Formula	Space group	Case	Method	Remark	Result
Ca<sub>2</sub>Lu<sub>2</sub>O<sub>5</sub>	No. 123	-	r²SCAN	doubtful: the cell is unstable against strain in DFT	elastic stiffness constant C<sub>11</sub> 155.9 GPa; elastic stiffness constant C<sub>12</sub> 164.6 GPa; elastic stiffness constant C<sub>13</sub> 70.34 GPa; elastic stiffness constant C<sub>33</sub> 146.8 GPa; elastic stiffness constant C<sub>44</sub> 21.11 GPa
Rb<sub>3</sub>CoH<sub>6</sub>	No. 225	-	N12	-	enthalpy of formation -0.1 eV/atom
Mg<sub>2</sub>ZnHgSSe<sub>3</sub>	No. 6	P = 4 GPa	HSE	-	longest S bond length in the first coordination shell 2.528 Å; volumetric change -6.151 %
Ni<sub>3</sub>Sn	No. 221	using the Ni<sub>3</sub>Fe cell parameters	SevenNet-l3i5 (machine-learned potential)	-	B<sub>0</sub> 369 GPa